Calculations on a neutral O atom on N's site in H-covered GaN(0001) (H on three top atoms in four, 1.05 nm² cell) with rev-vdW-DF2//r²SCAN+rVV10 (remark: r2SCAN+rVV10 missed its lab check; the polar slab has an unscreened field; the reference has a trapped carrier, so it depends on that one's depth) yield a segregation energy from the sixth atomic layer to the second atomic layer (negative if favourable) of -0.89 eV and a segregation energy from the sixth atomic layer to the fourth atomic layer (negative if favourable) of -0.32 eV. With r²SCAN+rVV10, we obtain for a neutral As atom on N's site in clean GaN(0001)-(2×2) with Ga adatoms (surface cell area 1.05 nm²) (remark: this method missed its lab check) a segregation energy from the sixth atomic layer to the second atomic layer (negative if favourable) of -1.76 eV.